We ran r2SCAN+rVV10 on HfInBiSe (No. 156) and found that its formation energy per atom is -0.49 eV per atom.
Experimentally, NiO (Fm-3m) has a formation enthalpy of -244 kJ/mol (298 K). We ran r2SCAN+U+rVV10 on NiO (P63/mmc) and found that its formation energy per atom is -1.15 eV per atom.
We ran r2SCAN on Ag2IrGa (P2/m) (no spin) and found that its formation energy per atom is -0.16 eV per atom.
When Pd₂C (No. 38) is calculated with r2SCAN, the formation energy per atom is 0.60 eV per atom.
When K4Fe3GaO8 (Cc) is calculated with r2SCAN+U, the formation energy per atom is -1.85 eV per atom.
We ran r2SCAN+rVV10 on AgCuFe₂Te₄ (No. 82) and found that its formation energy per atom is -0.04 eV per atom.
We ran r2SCAN+rVV10 on GeSiN2S (Cc) and found that its formation energy per atom is -0.68 eV per atom.
We ran r2SCAN+rVV10 on NbNi₃Se₅ (No. 123) and found that its formation energy per atom is -0.43 eV per atom.
When CuAl₂SbO₆ (No. 143) is calculated with r2SCAN+rVV10, the formation energy per atom is -2.29 eV per atom.
We ran r2SCAN+U on CaNiScO₄ (No. 2) and found that its formation energy per atom is -2.68 eV per atom.
When ZrNbO₄ (No. 12) is calculated with r2SCAN, the formation energy per atom is -3.20 eV per atom.
We ran r2SCAN on Ca3LaGaSb4 (Pmn21) and found that its formation energy per atom is -1.08 eV per atom.
We ran r2SCAN on MnRu₂Se₅ (No. 4) and found that its formation energy per atom is -0.58 eV per atom.
We ran r2SCAN on CoNi₂Cu (No. 123) and found that its formation energy per atom is 0.07 eV per atom.
We ran r2SCAN on K₅SiN₃ (No. 189) and found that its formation energy per atom is -0.13 eV per atom.
We ran r2SCAN+rVV10 on WSb2F (P-3) and found that its formation energy per atom is -0.77 eV per atom.
When Al₂TiS₄ (No. 62) is calculated with r2SCAN+rVV10, the formation energy per atom is -1.31 eV per atom.
We ran r2SCAN on Ca₂Cu₅Co₄AuGe₄O₂₄ (No. 70) and found that its formation energy per atom is -1.41 eV per atom.
When InSn₃Sb (No. 12) is calculated with r2SCAN+rVV10, the formation energy per atom is -0.02 eV per atom.
When Sr₃MgO₄ (No. 47) is calculated with r2SCAN+U, the formation energy per atom is -2.89 eV per atom.
When BaFe4O7 (Pmmn) is calculated with r2SCAN, the formation energy per atom is -1.94 eV per atom.
When InAlNbSe₅ (No. 2) is calculated with r2SCAN+rVV10, the formation energy per atom is -0.70 eV per atom.
When Ti₂GeSi (No. 38) is calculated with r2SCAN, the formation energy per atom is -0.69 eV per atom.
When InAlSnO₄ (No. 62) is calculated with r2SCAN+rVV10, the formation energy per atom is -2.08 eV per atom.
When CrFe₂P₃ (No. 62) is calculated with r2SCAN, the formation energy per atom is -0.44 eV per atom.
When Al₂Mo₄O₉ (No. 165) is calculated with r2SCAN+U, the formation energy per atom is -2.39 eV per atom.
When NaPtIn₂ (No. 225) is calculated with r2SCAN+rVV10, the formation energy per atom is -0.41 eV per atom.
When Sr₂AlSbO₅ (No. 19) is calculated with r2SCAN, the formation energy per atom is -2.66 eV per atom.
Experimentally, ZnTe (F-43m) has a formation enthalpy of -117.6 kJ/mol. We ran r2SCAN+rVV10 on zinc telluride (ZnTe) (No. 129) and found that its formation energy per atom is -0.39 eV per atom.
We ran r2SCAN+rVV10 on Ir2VO7 (Pna21) and found that its formation energy per atom is -1.44 eV per atom.
We ran r2SCAN on Al₆B (No. 63) and found that its formation energy per atom is 0.05 eV per atom.
When ZnZrTe3 (Pnma) is calculated with r2SCAN+rVV10, the formation energy per atom is -0.80 eV per atom.